Simulation summary

Cu5Au6Sb (P2/m) by r2SCAN -> energy of formation 0.02 eV/atom
C6H24N4O8 (No. 2) by r²SCAN+rVV10 -> energy of formation -0.55 eV/atom
La3Mg4Ir4 (No. 71) by r2SCAN -> energy of formation -0.56 eV/atom
Sr2Au5Ge (No. 107) by r2SCAN -> energy of formation -0.55 eV/atom
NaLuPd2F8 (I422) by r2SCAN -> energy of formation -2.65 eV/atom
TaWS4 (No. 35) by r²SCAN+rVV10 -> energy of formation -1.05 eV/atom
Ni2Te3O7(SeO3) (No. 62) by r²SCAN+U -> energy of formation -1.17 eV/atom
Tl2BaThI8 (No. 10) by r²SCAN+rVV10 -> energy of formation -1.27 eV/atom
SrAlGe (No. 194) by r2SCAN -> energy of formation -0.56 eV/atom
YMg2Pd4Al (No. 166) by r2SCAN -> energy of formation -0.79 eV/atom
K2SmYO4 (P2/m) by r2SCAN -> energy of formation -2.96 eV/atom
C10H6F2N4 (No. 2) by r²SCAN+rVV10 -> energy of formation -0.12 eV/atom